Computed values

When gaseous InF3(OMe2) (name: (dimethyl ether)trifluoroindium) is calculated with binary-encounter-Bethe (BEB) theory on G0W0 levels//ωB97X-D3(BJ) (remark: this method missed its lab check), the peak total electron-impact ionization cross section is 14.7 Å².
When gaseous ZnCl2(NHMe2) (name: dichloro(dimethylamine)zinc) is calculated with binary-encounter-Bethe (BEB) theory on Hartree-Fock orbitals with an ωB97M-V threshold (remark: this method missed its lab check), the peak total electron-impact ionization cross section is 16.6 Å².
We ran binary-encounter-Bethe (BEB) theory on G0W0 levels//ωB97X-D3(BJ) on gaseous Mn(OAc)2 (name: bis(acetato)manganese) (remark: not checked against measurements) and found that its peak total electron-impact ionization cross section is 18.9 Å² and its electron energy at the peak of the ionization cross section is 92 eV.
We ran binary-encounter-Bethe (BEB) theory on G0W0 levels//ωB97X-D3(BJ) on gaseous Te(vinyl) (name: vinyltellurium) (remark: this method missed its lab check) and found that its peak total electron-impact ionization cross section is 11.0 Å².
When gaseous RhBr(CO)2 (name: bromodicarbonylrhodium) is calculated with binary-encounter-Bethe (BEB) theory on G0W0 levels//ωB97X-D3(BJ) (remark: not checked against measurements), the peak total electron-impact ionization cross section is 15.9 Å² and the electron energy at the peak of the ionization cross section is 78 eV.
When gaseous MnCl(CO)5 (name: pentacarbonylchloromanganese) is calculated with binary-encounter-Bethe (BEB) theory on G0W0 levels//ωB97X-D3(BJ) (remark: not checked against measurements), the peak total electron-impact ionization cross section is 21.8 Å² and the electron energy at the peak of the ionization cross section is 92 eV.
When gaseous In(NHMe)3 (name: tris(methylamido)indium) is calculated with binary-encounter-Bethe (BEB) theory on G0W0 levels//ωB97X-D3(BJ) (remark: this method missed its lab check), the peak total electron-impact ionization cross section is 22.2 Å².
When gaseous Sc(SiMe3)Cl2 (name: dichloro(trimethylsilyl)scandium) is calculated with binary-encounter-Bethe (BEB) theory on G0W0 levels//ωB97X-D3(BJ) (remark: not checked against measurements), the peak total electron-impact ionization cross section is 24.4 Å² and the electron energy at the peak of the ionization cross section is 67 eV.
We ran binary-encounter-Bethe (BEB) theory on Hartree-Fock orbitals with an ωB97M-V threshold on gaseous InBr3(py) (name: tribromo(pyridine)indium) (remark: this method missed its lab check) and found that its peak total electron-impact ionization cross section is 26.9 Å².
We ran binary-encounter-Bethe (BEB) theory on Hartree-Fock orbitals with an ωB97M-V threshold on gaseous MgCpH (name: (cyclopentadienyl)hydridomagnesium) (remark: this method missed its lab check) and found that its peak total electron-impact ionization cross section is 13.7 Å².
When gaseous AlEt3 (name: triethylaluminium) is calculated with binary-encounter-Bethe (BEB) theory on Hartree-Fock orbitals with an ωB97M-V threshold (remark: this method missed its lab check), the peak total electron-impact ionization cross section is 20.5 Å².
When gaseous Ge(tBu)Cl3 (name: (tert-butyl)trichlorogermane) is calculated with binary-encounter-Bethe (BEB) theory on Hartree-Fock orbitals with an ωB97M-V threshold (remark: this method missed its lab check), the peak total electron-impact ionization cross section is 21.7 Å².
We ran binary-encounter-Bethe (BEB) theory on G0W0 levels//ωB97X-D3(BJ) on gaseous S3 (name: trisulfur) (remark: this method missed its lab check) and found that its peak total electron-impact ionization cross section is 11.4 Å².
When gaseous Rh(C5Me5)(CO)2 (name: dicarbonyl(pentamethylcyclopentadienyl)rhodium) is calculated with binary-encounter-Bethe (BEB) theory on G0W0 levels//ωB97X-D3(BJ) (remark: not checked against measurements), the peak total electron-impact ionization cross section is 39.2 Å² and the electron energy at the peak of the ionization cross section is 76 eV.
We ran binary-encounter-Bethe (BEB) theory on G0W0 levels//ωB97X-D3(BJ) on gaseous RuBr4 (name: ruthenium tetrabromide) (remark: not checked against measurements) and found that its peak total electron-impact ionization cross section is 22.6 Å² and its electron energy at the peak of the ionization cross section is 64 eV.
When gaseous Br2 (name: bromine) is calculated with binary-encounter-Bethe (BEB) theory on Hartree-Fock orbitals with an ωB97M-V threshold (remark: this method missed its lab check), the peak total electron-impact ionization cross section is 8.06 Å².
When gaseous Si2Cl6 (name: hexachlorodisilane (HCDS)) is calculated with binary-encounter-Bethe (BEB) theory on Hartree-Fock orbitals with an ωB97M-V threshold (remark: this method missed its lab check), the peak total electron-impact ionization cross section is 22.2 Å².
When gaseous AsMe2Ph (name: dimethyl(phenyl)arsine) is calculated with binary-encounter-Bethe (BEB) theory on Hartree-Fock orbitals with an ωB97M-V threshold (remark: this method missed its lab check), the peak total electron-impact ionization cross section is 22.4 Å².
We ran binary-encounter-Bethe (BEB) theory on Hartree-Fock orbitals with an ωB97M-V threshold on gaseous In(acac)3 (name: tris(acetylacetonato)indium) (remark: this method missed its lab check) and found that its peak total electron-impact ionization cross section is 45.2 Å².
When gaseous AlCl3(NMe3) (name: trichloro(trimethylamine)aluminium) is calculated with binary-encounter-Bethe (BEB) theory on Hartree-Fock orbitals with an ωB97M-V threshold (remark: this method missed its lab check), the peak total electron-impact ionization cross section is 21.2 Å².
We ran binary-encounter-Bethe (BEB) theory on Hartree-Fock orbitals with an ωB97M-V threshold on gaseous ZnMe(iBu) (name: isobutyl(methyl)zinc) (remark: this method missed its lab check) and found that its peak total electron-impact ionization cross section is 16.6 Å².
When gaseous ICl3 (name: iodine trichloride) is calculated with binary-encounter-Bethe (BEB) theory on Hartree-Fock orbitals with an ωB97M-V threshold (remark: this method missed its lab check), the peak total electron-impact ionization cross section is 13.7 Å².
When gaseous WO2H (name: hydridodioxotungsten) is calculated with binary-encounter-Bethe (BEB) theory on G0W0 levels//ωB97X-D3(BJ) (remark: not checked against measurements), the peak total electron-impact ionization cross section is 8.30 Å² and the electron energy at the peak of the ionization cross section is 84 eV.
When gaseous InFCl (name: chlorofluoroindium) is calculated with binary-encounter-Bethe (BEB) theory on G0W0 levels//ωB97X-D3(BJ) (remark: this method missed its lab check), the peak total electron-impact ionization cross section is 8.68 Å².